r2SCAN meta-GGA gives N substituting for O at the (101) twin boundary in monoclinic HfO2 (most stable site, charge -1, one solute atom per 0.82 nm²) (remark: no finite-size charge correction) a distance from the N solute to the nearest Hf atom of 2.09 Å, a distance from the N solute to the nearest O atom of 2.62 Å, an atoms-in-molecules (AIM) charge of the N solute atom of -1.79 e and a Voronoi volume VV of solute N of 13.2 Å³. DFT (PBEsol) predicts that an NbOI2-type monolayer of NbOClBr (Cl above, Br below) (relaxed from a polar start) (remark: the same calculation in r2SCAN+rVV10 missed its lab check) has a metal polar displacement along the M–O chain axis of 0.108 Å. HSE06-D3(BJ)//r²SCAN+rVV10 predicts that the reaction In-O-H* + Ti(OMe)4 → In-O-Ti(OMe)3* + MeOH (next cycle's ligand exchange; following O-H* + InMe3 → O-InMe2* + CH4 and then O-InMe2* + H2O → O-InMe(OH)* + CH4 and then O-InMe(OH)* + H2O → O-In(OH)2* + CH4; the grafted In is bonded to one O and one OH of the surface) on (101) surface of α-cristobalite SiO2 with 4.9 Q³ silanols per nm² (simulation box cross-sectional area: 1.63 nm2) (remark: the starting surface has a lower form) has an energy of the slab's lowest unoccupied state relative to the vacuum level after reaction and removal of any gas-phase product of -2.09 eV. binary-encounter-Bethe (BEB) theory on G0W0 levels//ωB97X-D3(BJ) gives gaseous OsBr (name: osmium monobromide) (remark: not checked against measurements) a σ_ion (total, electron impact, 8 eV) of 0.0520 Å², a σ_ion (total, electron impact, 10 eV) of 0.721 Å², a σ_ion (total, electron impact, 12 eV) of 1.94 Å², a σ_ion (total, electron impact, 15 eV) of 4.16 Å², a σ_ion (total, electron impact, 20 eV) of 7.01 Å² and a σ_ion (total, electron impact, 30 eV) of 10.1 Å². r²SCAN on r²SCAN+rVV10 geometries predicts that a free-standing (111) film of 5 cation layers cut from polar orthorhombic (Pca21) Hf0.5Zr0.5O2 (polar axis c, Hf and Zr in alternate planes, at -1.5% biaxial strain, with 1 × (OH⁻ added on the positive face and H⁺ added on the negative face) per 44 Å² cell) (remark: not checked against measurements; the bare film is only metastable) has a total-energy change per pair of compensating surface charges, relative to the bare film, with H2O consumed (negative if favored) of -2.405 eV. G0W0@ωB97X-D3(BJ)//ωB97X-D3(BJ) gives gaseous LuBr2 (name: lutetium dibromide) (remark: not checked against measurements) an EB of occupied level 1 (numbered from the HOMO, degenerate levels grouped) of 7.3 eV, an EB of occupied level 2 (numbered from the HOMO, degenerate levels grouped) of 10.7 eV, an EB of occupied level 3 (numbered from the HOMO, degenerate levels grouped) of 10.9 eV, an EB of occupied level 4 (numbered from the HOMO, degenerate levels grouped) of 11.3 eV, an EB of occupied level 5 (numbered from the HOMO, degenerate levels grouped) of 12.2 eV and an EB of occupied level 6 (numbered from the HOMO, degenerate levels grouped) of 17.3 eV. r²SCAN+rVV10 gives scandium-doped Hf0.5Zr0.5O2 in the polar Pca2_1 phase, Sc on 12.5% of cation sites with compensating V_O on 3.12% of O sites ((001) film with εxx = εyy = 0% in the film plane, one Hf14Zr14Sc4O62 SQS supercell, homogeneous reversal, former spacer layers carrying the polarization afterwards and former polar layers acting as spacers) (remark: not checked against measurements) a polarization switching barrier of 38.8 meV per formula unit, a total energy change on polarization reversal with the dopant configuration frozen of 28.2 meV per formula unit and a spontaneous polarization Ps (half the switched charge along c) of 40.8 μC/cm². PBEsol on HSE06 geometries predicts that the Ti_Ga–Va_Ga complex in beta-gallium sesquioxide in C2/m (charge +1, spin 1/2, on the Ga site with 4 O at a mean 1.84 Å and the Ga site with 4 O at a mean 1.84 Å, about C2 symmetry, nucleus: Ga with 4 O at 1.82 to 1.87 Å, 3.53 Å from the atom with the most spin, mean of 2 alike) (remark: the ground state is unsure; may be spin-contaminated; the isotropic part lacks core polarization) has a gallium-69 contact hyperfine constant of 44.3 MHz and a dipolar hyperfine coupling T(⁶⁹Ga) (A∥ = A_iso + 2T) of -1.44 MHz. r²SCAN+rVV10 gives the reaction Zr-O + NH3 → Zr-NH2 + H-O of one molecule with one Zr-O bond in non-crystalline ZrSiO4 (scission of a representative 1.99 Å bond, with 6 O around the attacked zirconium and 3 Zr around the leaving oxygen, whose other bonds lie 107° and 119° from it) (remark: barely checked against measurements; a learned potential made the glass; other bonds change too; probably about 0.2 eV too low, to judge by coupled cluster on molecules; the search is unsure in glasses with a metal; the attacked bond doesn't fully break) a relative TS energy ΔETS (w.r.t. the gas-phase reactant and guest-free glass) of 1.88 eV and an activation energy relative to the molecule's lowest-energy state next to the bond of 1.74 eV. ωB97X-D3(BJ) gives the reactant-side complex (gas-phase protolysis, Hf(CH3O)Cl3 + CH3OH → Hf(CH3O)2Cl2 + HCl) (in the singlet electronic state) a H-Cl internuclear distance for the bond formed in going from reactants to products of 2.64 Å and a bond order (Mayer) of the H–Cl bond formed on going from reactants to products of 0.02. r²SCAN+rVV10 predicts that aluminum-doped Hf0.5Zr0.5O2 in the polar Pca2_1 phase, Al on 12.5% of cation sites with compensating V_O on 3.12% of O sites (Hf14Zr14Al4O62 SQS supercell, one configuration, matched to the polar phase's (111) plane at 0% biaxial strain, own lowest-energy orientation) (remark: not checked against measurements; the polar phase is strongly distorted; a more distorted form of the stress-free polar phase is lower; the best-oriented polar phase is strongly distorted) has a relative energy (polar Pca2_1 film = 0) of 0.0 meV per formula unit. r2SCAN meta-GGA gives a single Al impurity atom in amorphous BN with sp² bonding (charge state +3, EF at midgap, averaged over the lowest-energy site of each cell) (remark: not checked against measurements; the glass is a bond-switching model; the glass settled further in some cells; charge or spin leaves the guest in some cells; an electronic state is unsure) an incorporation energy with respect to bulk Al of 1.53 eV and a solution energy (atomic Al reference) of -2.06 eV. PBEsol on HSE06 geometries predicts that the Ga_Ge defect in tetragonal germanium(IV) oxide (charge 0, spin 1/2, about Cs symmetry, nucleus: Ge with 6 O at 1.83 to 2.00 Å, 2.0 Å from the atom with the most spin) has a site spin magnetisation (Voronoi-cell integration) of -0.005 electrons. r2SCAN meta-GGA predicts that a Ga atom (bonded to 4 O; 3.85 Å from the defect) at an O vacancy (charge 0; the missing O was bonded to 2 In and 1 Zn; nearest metals In at 2.0 Å, Zn at 2.3 Å, In at 2.6 Å, Zn at 2.6 Å and In at 3.0 Å) in amorphous indium gallium zinc oxide with an atomic ratio of In:Ga:Zn = 2:1:3 (remark: such values missed their lab check; a learned potential made the glass; it may ionize in a larger cell) has a NQCC C_Q for Ga-71 of 17.7 MHz and a quadrupole asymmetry parameter η of 0.87. HSE06 hybrid DFT gives a complex of a substitutional sulfur impurity at the carbon site and a substitutional vanadium impurity at the silicon site in 4H-carborundum (minimum-energy configuration at every charge state) (remark: not checked against measurements) a (1+/0) thermodynamic transition level above the valence band edge of 2.84 eV, a pressure coefficient of the (+1/0) charge transition level with respect to the valence band edge of 8 meV/GPa and a d[EC − ε(+1/0)]/dP of -6 meV/GPa. r2SCAN meta-GGA gives an O atom (bonded to 2 In and 1 Zn; to 2 In and 2 Zn without the defect; 3.80 Å from the defect) at interstitial H (charge +1; as a hydroxyl; nearest metals Zn at 2.5 Å, Zn at 2.6 Å, In at 2.8 Å, In at 2.8 Å and In at 3.2 Å) in amorphous indium gallium zinc oxide with an atomic ratio of In:Ga:Zn = 2:1:2 (remark: not checked against measurements; a learned potential made the glass; includes a lasting rearrangement of the glass; without the cell's charged background, about 0.2 eV higher per unit of positive charge; with the core hole its sign may differ) an initial-state O 1s core-level binding energy shift relative to the O average in the defect-free film of -0.04 eV and an O 1s binding energy shift in the initial-state approximation, relative to the same atom without the defect of -0.38 eV. r2SCAN meta-GGA predicts that polar orthorhombic (space group No. 29) HfO2 with Sr on 3.12% of cation sites, compensating V_O on 1.56% and uncompensated V_O on 3.12% of O sites (relaxed lattice parameters and positions (zero stress), one Hf31SrO61 SQS, no configurational averaging) (remark: not checked against measurements) has a lattice parameter a of 5.257 Å, a unit-cell dimension along the b axis of 5.030 Å and a cell length c of 5.068 Å. HSE06 on r²SCAN geometries predicts that an O atom (bonded to 4 In; 2.60 Å from the defect) at an O vacancy (charge 0; the missing O was bonded to 4 In; nearest metals In at 1.8 Å, In at 2.0 Å, In at 2.4 Å, In at 2.6 Å and In at 3.3 Å) in a-In-Ga-O (cation ratio In:Ga = 3:1) (remark: such values missed their lab check; a learned potential made the glass; it may ionize in a larger cell) has an electric quadrupole coupling constant C_Q of the O-17 nucleus of -2.25 MHz. r2SCAN meta-GGA predicts that an In atom (bonded to 6 O; 2.49 Å from the defect) at interstitial H (charge +1; as a hydroxyl; nearest metals In at 2.5 Å, Ga at 2.5 Å, In at 2.6 Å, In at 2.7 Å and Zn at 2.8 Å) in amorphous indium gallium zinc oxide with an atomic ratio of In:Ga:Zn = 3:1:2 (remark: not checked against measurements; a learned potential made the glass; without the cell's charged background, about 0.2 eV higher per unit of positive charge; with the core hole its sign may differ) has an initial-state In 1s core-level binding energy shift relative to the In average in the defect-free film of 0.15 eV and an In 1s binding energy shift in the initial-state approximation, relative to the same atom without the defect of 0.09 eV. PBEsol on r²SCAN geometries predicts that Os solute in tungsten monocarbide in P-6m2 (chemical potentials bounded by the elemental phases or spontaneous vacancy formation, competing compounds not considered) (remark: the same calculation in r2SCAN missed its lab check) has a Q (V_W mechanism, equilibrium, W-rich, from the most stable site) of 10.73 eV and an equilibrium activation energy for diffusion by the W vacancy mechanism, relative to its most stable site (C-rich limit) of 10.24 eV. r²SCAN+rVV10 on rescaled r²SCAN geometries gives the C_i defect in iridium(IV) oxide in P42/mnm (C pushes one O aside and takes its lattice position, CH4/H2 atmosphere at 1 bar of each gas, barring compound formation) (remark: not checked against measurements) a log₁₀ solubility of C (C/host atomic ratio) at 100 °C of -59.6, a log₁₀ solubility of C (C/host atomic ratio) at 400 °C of -30.6 and a log₁₀ solubility of C (C/host atomic ratio) at 800 °C of -16.9. PBEsol on HSE06 geometries predicts that Ge on Al's site next to Zn on Al's site in α-Al2O3 in R-3c (charge -1, spin 1/2, about C3 symmetry, nucleus: Zn with 6 O at 1.93 to 2.22 Å, part of the defect, 2.8 Å from the atom with the most spin) (remark: this charge is never the stable one) has a ⁶⁷Zn quadrupolar coupling constant CQ of 20.2 MHz and a site spin magnetisation (Voronoi-cell integration) of -0.001 electrons. r2SCAN meta-GGA predicts that the Ar_i defect in platinum in Fm-3m (lowest-energy site, kick-out configuration with Ar on the Pt site, Ar coordinated by 13 Pt, host Pt displaced from lattice sites) (remark: run without spin, though r2SCAN would give the crystal moments; rough, from a coarse k-mesh) has a V_rel of 39.1 Å³. PBEsol on HSE06 geometries predicts that the B_Si–N_O complex in hafnium(IV) silicate in I41/amd (charge -1, spin 1/2, about Cs symmetry, nucleus: O with 1 B at 1.50 Å and 2 Hf at 2.10 to 2.18 Å, 2.56 Å from the atom with the most spin, mean of 2 alike) has a ¹⁷O A_iso of -6.49 MHz, an anisotropic ¹⁷O hyperfine coupling constant b (A∥ = a + 2b) of -4.69 MHz, a ¹⁷O NQCC of -3.62 MHz and a site spin magnetisation (Voronoi-cell integration) of 0.028 electrons. HSE06 hybrid DFT gives Al on Si's site near the interface of SiO2 on the polar faces of 4H-SiC (3.2 Å into the 4H-SiC from interface 1, the Si face, (0001), of 4H-SiC against SiO2) (remark: one site in one model; this method missed its lab check) a trap energy ET − EV for the 0/-1 transition, with EV of 4H-SiC of 0.17 eV. DD-r²SCAN predicts that the Mo_Sn defect in rutile tin(IV) oxide in P42/mnm (total magnetic moment 0 μB for q = +2 and 1 μB for q = +1) has a ΔQ in the one-dimensional configuration coordinate diagram (+2/+1) of 1.92 amu^½ Å and a maximum atomic displacement between charge states +2 and +1 of 0.10 Å. RPBE predicts that Ti on the Al site at the coincidence interface between RuAl(110) and O-terminated α-quartz SiO2(0001) (one solute per 1.26 nm² of interface, lattice-matched at 10:6 surface cells with a 0° twist, mismatch strain of 1.1% and -1% taken up by SiO2) (remark: not checked against measurements; an idealized interface, with no sites tried inside the SiO2; the partner has distorted; the host has moments that may be an artifact; the interface was relaxed in a higher electronic state) has a segregation energy at the most stable site, relative to a substitutional site in bulk RuAl (negative = favorable segregation) of -0.31 eV. r²SCAN+rVV10 predicts that the reaction Zr* + 4 F* + 2 HNMe2(g) → Zr vacancy + ZrF2(NMe2)2(g) + 2 HF(g) at a top Zr atom (originally bonded to 6 F) on (-111) face of β-ZrF4 (periodic surface cell, 1.80 nm² in area) (remark: this method missed its lab check on which materials etch) has a ΔE_overall per atom removed of 5.06 eV. rev-vdW-DF2 predicts that outward diffusion of B at the ferromagnetic Ni(100) surface (1.8 B atoms/nm², from its most stable site 2.15 to 4.3 Å deep to that up to 2.15 Å deep) (remark: not checked against measurements; a whole plane shifted sideways, so it may depend on the slab's size; the saddle leads to a state with a displaced host atom) has an overall electronic energy barrier (w/o ZPVE) of 0.89 eV, a zero-point vibrational energy (ZPVE) correction to the barrier height of -0.05 eV and a pre-exponential factor at 300 °C of 1.1e+13 s⁻¹. PBE0-D3(BJ)/SMD//B3LYP-D4 predicts that aqueous-phase Sn–O bond scission in the SnO2 cluster model Sn(OH)3-OSn(OH)3 by HO2⁻ without O–O cleavage in the anion (3 extra explicit H2O, [etchant] = 1 M, incoming ligand coordinates to the metal first) (remark: this method missed its lab check; rough, as its top isn't a saddle; the metal has fewer neighbors than in many solids, so may react far more easily than its film; the metal may hold too few waters; ωB97M-V's barriers on metals are below measured ones; forms with a further bridge, which can be much lower, were left out) has a log10 of the reaction rate per bond in 1/s from the Eyring equation at 25 °C with 1 M etchant of 5.8. B3LYP-D4/C-PCM with no outer waters predicts that [Au(SO4)(OH)]²⁻ in aqueous solution (linear, singlet, ligand bound by 1 sulfuryl O; ligand, in any protonation state: sulfate) has a maximum harmonic vibrational wavenumber of 3783 cm-1. HSE06 on r²SCAN+rVV10 geometries predicts that Pca2₁ ZrO2 with Sc on 6.25% and V on 6.25% of the cation sites (zero stress, one Zr28Sc2V2O64 SQS supercell, coherent switching, oxygen moving across the cation planes, Pbcm pathway) has a calculated E_gap (at the transition state) of 3.28 eV.